harmonic transition-state theory on rev-vdW-DF2 predicts that decomposition of surface-bound SiH₃OC(CH₃)(CHC(CH₃)(O)) to adsorbed acetylacetonate and adsorbed SiH₃ on iridium (100) (acac: acetylacetonate) (remark: this method missed its lab check on barriers; a lower, chelated state may have been missed; the path may rise further; it probably has a faster way to split; only an estimate, as no saddle converged; a reactant or product has no intact minimum; further bonds break past the saddle) has a log10 of the forward rate constant in s⁻¹ (200 °C) of 11.6, a log10 of the forward rate constant in s⁻¹ (300 °C) of 11.7 and a log10 of the forward rate constant in s⁻¹ (400 °C) of 11.8.
HSE06+D3(BJ) predicts that a regular Sn-Al bond with added 2 H near the interface of amorphous Al2O3 on SnO(001) (0.7 Å into the SnO from interface 1) (remark: one site in one model; one charge is only metastable; the passivant doesn't stay bonded at the defect; the defect moves or rebonds away from this site; this method missed its lab check) has a transition level above valence band of SnO (+2/0) of 1.01 eV.